DFT (PBE) predicts that Sc5Si3 (#193) has a density of states within about 0.4 eV of the Fermi level of 0.703 states/eV per atom.

PW91 gives Mg2Pd (#180) (using the Mg2Ni cell parameters) a density of states within about 0.4 eV of the Fermi level of 0.347 states/eV per atom.

LDA (VWN) predicts that HfNb2Mo3N6 (#156) has a density of states within about 0.4 eV of the Fermi level of 0.467 states/eV per atom.

DFT (PBEsol) gives beta-pyrochlore CsW2O6 (-3% isotropic strain within the (001) plane) a density of states within about 0.4 eV of the Fermi level of 0.496 states/eV per atom, an energy relative to the unstrained cell of 23.08 meV/atom and a mean in-plane stress, positive in tension of -7.992 GPa.

vdW-DF2 gives Sn3Ge2C9 (#160) a density of states within about 0.4 eV of the Fermi level of 0.123 states/eV per atom.

DFT (PBEsol) gives ordered Ta0.5Nb0.5Co2 (#166) (non-spin-polarized) a density of states within about 0.4 eV of the Fermi level of 1.480 states/eV per atom and an energy relative to the ferromagnetic start of 1.05 meV per Co atom.

DFT (PBEsol) gives YFeNi4Se8 (#216) (1.5 GPa) a density of states within about 0.4 eV of the Fermi level of 0.702 states/eV per atom, a spin polarisation near the Fermi level of -20.86 % and a largest spin moment on one atom of 2.808 μB.

DFT (PBEsol) gives Ta2Al3C4 (#194) (+1% isotropic strain within the (11-20) plane) a density of states within about 0.4 eV of the Fermi level of 0.144 states/eV per atom, an energy relative to the unstrained cell of 2.829 meV/atom and a mean in-plane stress, positive in tension of 4.167 GPa.

rev-vdW-DF2 gives Sn2Si4C5Ge (#156) (+2% isotropic strain within the (0001) plane) (remark: doubtful) a density of states within about 0.4 eV of the Fermi level of 0.175 states/eV per atom.

DFT (PBE) predicts that AuIn (#156) (-1% isotropic strain within the (0001) plane) has a density of states within about 0.4 eV of the Fermi level of 0.340 states/eV per atom, an energy relative to the unstrained cell of 0.454 meV/atom and a mean in-plane stress, positive in tension of -0.391 GPa.

r2SCAN+D3(BJ)-ATM+SOC predicts that NbMoSe2S2 (#156) (P3m1 atomic arrangement with 40% mixed pairs) has a density of states within about 0.4 eV of the Fermi level of 0.365 states/eV per atom.

TPSS predicts that Hf3SnSe8 (C2/m) has a density of states within about 0.4 eV of the Fermi level of 0.217 states/eV per atom.

DFT (PBE) gives RuCo3Si8 (#65) (-1.5% isotropic strain within the (001) plane) a density of states within about 0.4 eV of the Fermi level of 0.390 states/eV per atom.

PBE+D3 gives Cu4SiP10 (#160) a density of states within about 0.4 eV of the Fermi level of 0.100 states/eV per atom.

RPBE gives CuRu2P2I2 (#216) (-1% strain applied along the [111] axis) a density of states within about 0.4 eV of the Fermi level of 0.432 states/eV per atom.

DFT (LDA) predicts that TiCoSi (#62) (+3% strain applied along the [010] axis) has a density of states within about 0.4 eV of the Fermi level of 0.778 states/eV per atom, an energy relative to the unstrained cell of 7.830 meV/atom and a uniaxial stress, positive in tension of 6.299 GPa.